First-principles data

Cr substituting for Ga in α-AgGaO2 [R-3m] (14.3% Cr) was studied in r2SCAN meta-GGA (remark: doubtful: two programs disagree under PBEsol), where its maximum local spin moment equals 2.877 μ_B. ScIn2Ga4AlAs8 [Pm] was studied in PET-OMat-S (machine-learned potential), where its cell volume per atom equals 25.9 A^3/atom. Within EAM (force field), Ni3Pt4Fe2 [C2/m] (remark: without LO-TO splitting) is found to have a highest optical phonon frequency at Γ of 248 cm^-1. Within r2SCAN meta-GGA, the AgMoZr6(100) surface [C2/m] (7.0 Å film) is found to have a work function φ of 3.85 eV. Within r2SCAN meta-GGA, the CuGeAsSe(11-20) surface [R3m] (7.9 Å film) is found to have an ionization potential of 5.15 eV. Co2Si [Pnma] was studied in PBEsol+DMFT, where its maximum dynamically screened moment of a d shell in the paramagnetic state equals 0.278 μ_B and its maximum instantaneous local moment of a d shell equals 1.397 μ_B. Within HSE06 hybrid DFT, the (001) surface of Ta4In [I4/m] (3.5 Å film) is found to have a work function φ of 3.37 eV. the Pd2Pt7(0001) surface [P-31m] (20.3 Å film) was studied in HSE06 hybrid DFT, where its work function φ equals 5.85 eV. Within HSE06 hybrid DFT, TaW3Mo4 [P2/m] is found to have a cell volume per atom of 15.8 A^3/atom. Within DFT (PBEsol), a substitutional Bi impurity at the Al site in rhombohedral Al6Ge5 [R-3c] (4.17% Bi) is found to have a calculated HOMO-LUMO energy gap ΔEHL of 0.000 eV. As measured, NiSi (Pnma) has a work function of 4.82 eV. Within DFT-LDA, the NiSi(110) surface [P4/mmm] (9.2 Å film) is found to have a work function φ of 4.88 eV. K2FeRuS6 [R3m] was studied in r²SCAN-L, where its excess enthalpy over a mechanical mixture of R-3m KRuS3 and R-3m KFeS3 equals 0.704 meV/atom. Within r2SCAN meta-GGA, the Sn2Pb3SeTe4(110) surface [I4/mmm] (6.3 Å film) is found to have a calculated Eg of 0.86 eV. A (100)-oriented film of AlScGe (about 8 Å thick (on the ordered crystal's own axes), with Tl for the outermost Al) was studied in DFT-LDA, where its near-Fermi-level density of states (DOS, window half-width ≈ 0.2 eV) equals 0.541 states/eV per atom. Within r2SCAN meta-GGA, Al substituting for Ga (8-fold site) in Ca2Au4AgGa3 [P-4m2] (8.33% Al) is found to have a near-Fermi-level density of states (DOS, window half-width ≈ 0.4 eV) of 0.390 states/eV per atom. Pt2CoSi3 [P2_1/m] was studied in HSEsol, where its near-Fermi-level density of states (DOS, window half-width ≈ 0.4 eV) equals 0.176 states/eV per atom. Ir substituting for Al in Ti2AlC MAX phase [P63/mmc] (1 in 8) was studied in PET-OMat-S (machine-learned potential), where its ΔE_sub equals 0.21 eV. BaCoP2O7 [P-1] was studied in r2SCAN meta-GGA (remark: doubtful: two programs disagree under PBEsol), where its calculated HOMO-LUMO energy gap ΔEHL equals 1.863 eV. Within r2SCAN meta-GGA, CdZn7SeTe7 [Pm] is found to have an a of 7.483 angstrom, a unit-cell parameter b of 4.318 angstrom and a lattice parameter c of 14.38 angstrom. Within BEEF-vdW, a neutral Ir-on-Ti antisite in LaTi2Ir2 [I4/mmm] (25-atom cell, from the pure elements) (remark: doubtful: it includes the strain energy of another functional's geometry) is found to have an E_f of 0.65 eV. A neutral sulfur vacancy (VS) in ZrHfCS [R3m] (28-atom cell) was studied in HISS+SOC, where its near-Fermi-level density of states (DOS, window half-width ≈ 0.4 eV) equals 0.165 states/eV per atom. Within r2SCAN meta-GGA, a two-dimensional crystal of CuNiS4 [C2/c] (2 layers) (remark: doubtful: the average over energy may be far from the value at the Fermi level itself, and can even change the other way) is found to have a near-Fermi-level density of states (DOS, window half-width ≈ 0.2 eV) of 0.584 states/eV per atom. A (101)-oriented film of InAg2 (about 8 Å thick ({610} on the underlying cubic axes), with Au for the outermost In) was studied in WC, where its near-Fermi-level density of states (DOS, window half-width ≈ 0.2 eV) equals 0.312 states/eV per atom. Within DFT-LDA, the TiCdNa2O4(100) surface [I-4] (7.6 Å film) (remark: doubtful: it includes the strain energy of another functional's geometry) is found to have a surface energy of 1.06 J/m2. The (010) surface of PtCu2Al [C2/m] (4.2 Å film) was studied in r2SCAN meta-GGA, where its avg. NN distance rNN equals 2.523 angstrom, its film thickness t from the outermost nuclear positions equals 2.736 angstrom and its shortest nearest-neighbor distance equals 2.505 angstrom. the ordered Cd0.5Hg0.5S(110) surface [I-42d] (6.2 Å film) was studied in r²SCAN+SOC (remark: doubtful: it includes the strain energy of another functional's geometry), where its surface energy equals 0.38 J/m2. Within DFT-LDA, Cu2AgPd3 [P-3m1] is found to have a calculated Eg of 0.00 eV. Within r2SCAN meta-GGA, SnInCo [P4/mbm] is found to have a ΔEf of 0.07 eV/atom. A lutetium-on-manganese substitution (LuMn) in Heusler Co2MnGe (1 in 8) was studied in DFT (PBEsol), where its near-Fermi-level density of states (DOS, window half-width ≈ 0.4 eV) equals 0.416 states/eV per atom, its spin polarisation in the vicinity of the Fermi level equals 58.60 %, its net spin magnetization integrated over the cell equals 36 μ_B and its maximum local spin moment equals 3.068 μ_B. Experimentally, HfS3 (P21/m) has an optical gap of 2.8 eV (ZrSe3 type, optical absorption). HfS3 [P2_1/m] was studied in DD-RSH-CAM, where its calculated largest gap near EF equals 2.262 eV and its calculated HOMO-LUMO energy gap ΔEHL equals 2.262 eV. Within r2SCAN meta-GGA, the AlAuS2(001) surface [C2/c] (8.8 Å film) is found to have a calculated direct gap Eg,dir of 2.343 eV. The (010) surface of La6CO5 [C2/m] (10.9 Å film) was studied in DFT (PBEsol), where its work function φ equals 2.47 eV.